wurtzite aluminum nitride, antimony substituting for nitrogen, charge +1, spin 1/2, about C3v symmetry, nucleus: Al with 4 N at 1.85 to 1.95 Å and 1 Al at 2.61 Å, 4.73 Å from the atom with the most spin, mean of 3 alike by DD-PBE0 on HSE06 geometries (remark: the sign means little, as η is near 1) -> ²⁷Al C_Q -7.28 MHz
sapphire (alumina), defect pair of gallium substituting for aluminum and a vacant oxygen site, charge +1, spin 1/2, about C1 symmetry, nucleus: Al with 5 O at 1.78 to 1.96 Å, 2.88 Å from the atom with the most spin by PBEsol on HSE06 geometries (remark: this charge is never the stable one) -> ²⁷Al C_Q 5.39 MHz, N↑ − N↓ in the atom's Voronoi cell 0.075 electrons
diamond (carbon), defect pair of a substitutional aluminum dopant and a substitutional tin dopant, charge 0, spin 1/2, about Cs symmetry, nucleus: Al with 9 C at 1.76 to 2.25 Å and 1 Sn at 2.32 Å, part of the defect, 1.76 Å from the atom with the most spin by PBEsol on HSE06 geometries -> ²⁷Al C_Q -12.7 MHz, N↑ − N↓ in the atom's Voronoi cell 0.025 electrons